Computed values

near-interface O vacancy with added SH, for a-SiO₂ on a-InGaZnO₄, distance from interface 1 into the amorphous InGaZnO₄: 0.8 Å by DFT (r2SCAN) (remark: one site in one model; one charge is only metastable; the glass itself may hold the carrier; the passivant doesn't stay bonded at the defect; includes a wider rearrangement of the stack; an unsure charge correction; the same calculation in HSE06 missed its lab check) => E(+5/+4) − EV, with EV of amorphous InGaZnO₄ 1.89 eV
InAlP₂:Be (P-4m2, 12.5% of In sites, [Be] = 1.4×10²¹ cm⁻³), ordered alloy, neutral dopants in a periodic supercell, undoped r2SCAN lattice parameters, without SOC by TASK on r2SCAN geometries (remark: not checked against measurements) => separation above the conduction band edge of the valley at 0.21 of the way from Γ to Z, undoped host 0.108 eV, shift on doping of the conduction valley located 0.21 of the way from Γ to Z relative to the conduction band minimum -0.039 eV, conduction valley energy at R relative to the CB edge, undoped host 0.102 eV, Δ energy of the R conduction valley above the CBM, doped vs. undoped -0.019 eV